Simulation summary

## In2GaBAs4 (space group Pmm2), neutral point defect As(In), vs. pure elements, 32 atoms/cell
r2SCAN+D3(BJ) results
energy of formation: 1.88 eV

## L21 TiMn2Al, neutral point defect V(Ti), 32-atom simulation cell
PBEsol+DMFT results
largest long-lived d-shell local moment in the paramagnetic state: 2.437 μ_B
largest unscreened (instantaneous) d-shell local moment: 2.929 μ_B

## Ti4GeC2P (space group P-6m2), neutral point defect P(Ge), vs. pure elements, 32 atoms/cell
SevenNet-0 (machine-learned potential) results
energy of formation: -0.75 eV

## HfSnGe2O8 (space group Imm2), neutral point defect Hf(Ge) (site 1 of 2), vs. pure elements, 36 atoms/cell
SevenNet-0 (machine-learned potential) results
energy of formation: -5.91 eV

## intermetallic Y2Cu3Zn4Al (space group P-4m2), point defect Pb(Al), 1/4 substitution
WC results
average DOS within approximately ±0.4 eV of the Fermi level: 0.538 states/eV per atom

## Rb6In5GeAs6 (space group P1), dopants far apart
r²SCAN results
closest separation of the Ge atom pair: 4.663 Å

## MnZnF4 (space group Pnc2), neutral Mn interstitial, 24-atom cell
HSE06 results
remark: not the ground state
calculated largest spacing between adjacent energy levels near the Fermi level: 3.880 eV
calculated E_gap (HOMO-LUMO): 3.880 eV
total magnetic moment per cell: 25 μ_B
largest single-site spin moment (m_max): 4.442 μ_B

## intermetallic V8Mo3 (space group C2/m)
r²SCAN results
formation energy per atom: -0.09 eV atom⁻¹

## strontium gold silicide (SrAu6Si) (space group R-3m)
PBEsol results
lowest ω_opt(Γ) (< 0 if imaginary): 32.27 cm-1

## Cr3Si-type Mo3Al, point defect Sc(Al), 1/8 substitution
r²SCAN results
ΔE_sub: 1.88 eV

## ScHfRhZn (space group P4mm), (110) surface, 6.9 Å film
PBEsol results
WF: 3.98 eV

## FeCoSi (space group P-62m), (10-10) surface, 5.1 Å film
r²SCAN results
remark: doubtful
WF: 4.47 eV

## 1T-VTe2 (space group P-3m1), point defect Ta(V), 1/9 substitution
HSE06+D3(BJ) results
average DOS within approximately ±0.4 eV of the Fermi level: 0.305 states/eV per atom
degree of spin polarisation around E_F: 27.65 %
largest single-site spin moment (m_max): 1.894 μ_B

## osmium telluride (OsTe2), film with its surfaces parallel to the (010) planes, film thickness ~13 Å
LDA results
WF: 4.94 eV

## intermetallic Ti3Fe2Pd, film with its surfaces parallel to the (110) planes, ~8 Å thick, indexed on the ordered crystal's axes, outermost Fe replaced by Ru
PBEsol results
average distance from each atom to its closest neighbor: 2.535 Å
thickness excluding van der Waals radii: 6.430 Å
separation between a replacement atom and the closest atom in the rest of the thin film: 2.466 Å

## MgAgBi (space group P4/nmm), S substituting for Bi, 1 in 8
r²SCAN results
ΔE_sub: -0.99 eV

## magnesium ruthenium arsenide (MgRuAs) (space group P-62m), (10-10) surface plane, film 5.8 angstroms in thickness
HSE12 results
WF: 4.01 eV

## intermetallic NbAu2Zn3 (space group P4/mmm), (110) surface plane, film 8.1 angstroms in thickness
PBEsol results
surface energy σ: 1.45 J/m^2

## intermetallic LaScHfPt2 (space group F222)
PBEsol results
Debye temperature derived from elastic moduli: 193.9 K

## intermetallic V3Co2Ga2 (space group R-3m), point defect Ta(V) (next to 4 Co, 6 Ga and 4 V), 1/12 substitution
BEEF-vdW results
average DOS within approximately ±0.4 eV of the Fermi level: 0.944 states/eV per atom
degree of spin polarisation around E_F: 18.11 %
total magnetic moment per cell: 8.859 μ_B
largest single-site spin moment (m_max): 0.783 μ_B

## Mg3S2Se (space group Immm), (100) surface plane, film 9.3 angstroms in thickness
r2SCAN+SOC results
EA: 3.31 eV

## FePtPdNi (space group I-4m2), (100) surface, 7.6 Å film
BEEF-vdW results
magnetization M: 1.15 μB/atom

## Nb8Ir (space group I4/mmm), (110) surface, 6.8 Å film
PBEsol results
calculated energy band gap: 0.00 eV

## copper indium antimonide (CuIn2Sb2) (space group P2_1/c), (001) surface plane, film 11.2 angstroms in thickness
PET-OMAD-S (machine-learned potential) results
surface energy σ: 0.47 J/m^2